DFT results

- Ba-Au compound BaAu (Pnma, orthorhombic): DFT-PBEsol ΔE$_f$ -0.67 eV atom⁻¹
- GaTaO4 (P1): AM05 (remark: doubtful: it includes the strain energy of another functional's geometry) ΔE$_f$ -2.43 eV atom⁻¹
- Mg2Cd2TeSe3 (Cm): DFT-HSE06 ΔE$_f$ -1.01 eV atom⁻¹
- ruthenium platinum nickel silicide (RuPt$_2$Ni$_2$Si$_5$) (P4mm, tetragonal): TM (remark: doubtful: it includes the strain energy of another functional's geometry) ΔE$_f$ -0.43 eV atom⁻¹
- titanium niobium cobalt silicide (TiNb$_3$Co$_2$Si$_4$) (C2, monoclinic): DFT-PBEsol ΔE$_f$ -0.78 eV atom⁻¹
- Cu$_2$MgGeTe$_4$ (I$\bar{4}$, tetragonal): MACE-MPA-0+D3(BJ) (machine-learned potential) ΔE$_f$ -0.19 eV atom⁻¹
- Fe-Pd-Ni compound FePd$_3$Ni$_4$ (I4/mmm, tetragonal): RPA@PBEsol (remark: doubtful: it includes the strain energy of another functional's geometry) ΔE$_f$ -0.06 eV atom⁻¹
- calcium aluminum oxide (Ca$_2$AlO$_4$) (I4/mmm, tetragonal): SevenNet-l3i5 (machine-learned potential) ΔE$_f$ -2.72 eV atom⁻¹
- GaBPAs (R3m, rhombohedral): DFT (LDA) ΔE$_f$ -0.10 eV atom⁻¹
- zirconium nickel silicide (ZrNi$_2$Si) (P6$_3$/mmc, hexagonal): SCAN (remark: doubtful: it includes the strain energy of another functional's geometry) ΔE$_f$ -0.80 eV atom⁻¹
- lithium copper selenide (LiCuSe) (P6$_3$/mmc, hexagonal): SevenNet-l3i5 (machine-learned potential) ΔE$_f$ -0.60 eV atom⁻¹
- yttrium bismuth selenide (Y$_2$BiSe) (Fd$\bar{3}$m, cubic): PET-OMat-S (machine-learned potential) ΔE$_f$ -1.31 eV atom⁻¹
- Gd$_4$SnPTe$_2$ (P2/m, monoclinic): DFT-r2SCAN (remark: doubtful: it includes the strain energy of another functional's geometry) ΔE$_f$ -1.45 eV atom⁻¹
- potassium selenide (KSe$_3$) (C2, monoclinic): MACE-MPA-0+D3(BJ) (machine-learned potential) ΔE$_f$ -0.52 eV atom⁻¹
- francium rubidium tantalum telluride (FrRb$_2$TaTe$_4$) (P$\bar{4}$2c, tetragonal), P222-type order, 33% pairs of dissimilar atoms: DFT-PBEsol ΔE$_f$ -0.70 eV atom⁻¹
- yttrium platinum germanide (YPt$_2$Ge$_2$) (I4/mmm, tetragonal): DFT-PBEsol ΔE$_f$ -0.84 eV atom⁻¹
- dihafnium silicide (I4/mcm, tetragonal): RPA@r2SCAN ΔE$_f$ -0.71 eV atom⁻¹; vs expt.: formation enthalpy -190 kJ/mol (298 K)
- palladium lead bromide (PdPbBr$_6$) (R$\bar{3}$m, rhombohedral): DFT (LDA) (remark: doubtful: it includes the strain energy of another functional's geometry) ΔE$_f$ -0.75 eV atom⁻¹
- HfTi$_4$C$_4$P (I4/mmm, tetragonal): MACE-MPA-0 (machine-learned potential) ΔE$_f$ -0.68 eV atom⁻¹
- zinc indium selenide (P$\bar{4}$2m, tetragonal): DFT-PBEsol ΔE$_f$ -0.56 eV atom⁻¹
- potassium niobium selenide (KNbSe$_2$) (P6$_3$/mmc, hexagonal): MACE-MPA-0 (machine-learned potential) ΔE$_f$ -0.99 eV atom⁻¹
- Ti-Nb compound TiNb$_9$ (P4/mmm, tetragonal): SevenNet-l3i5 (machine-learned potential) ΔE$_f$ 0.00 eV atom⁻¹
- Cd3Be2Se5 (Imm2): PBEsol+D3(BJ) (remark: doubtful: it includes the strain energy of another functional's geometry) ΔE$_f$ -0.54 eV atom⁻¹
- Y-Co-Zn compound YCoZn$_4$ (F$\bar{4}$3m, cubic): r2SCAN+rVV10 ΔE$_f$ -0.18 eV atom⁻¹